DFT results

| Crystal | Symmetry | Method | Elastic constant C44 [GPa] | Poisson's ratio (Hill average) | Longitudinal speed of sound in a polycrystal [km/s] | Transverse speed of sound in a polycrystal [km/s] | Elastic Debye temperature [K] |
|---|---|---|---|---|---|---|---|
| SnGe3S2Se2 | R3m, rhombohedral | PBEsol | 41.48 | 0.235 | 4.129 | 2.429 | 287.4 |
| CaAl2SiSn | P3m1 | PET-OMAD-S (machine-learned potential) | 15.71 | 0.335 | 4.678 | 2.329 | 273.5 |
| CsNaPH | P3m1, trigonal | MACE-MPA-0 (machine-learned potential) | 8.11 | 0.235 | 3.218 | 1.894 | 206.8 |
| Sc4HfTaCo6 | I4/mmm, tetragonal | SevenNet-0 (machine-learned potential) | 25.11 | 0.405 | 4.504 | 1.797 | 244.9 |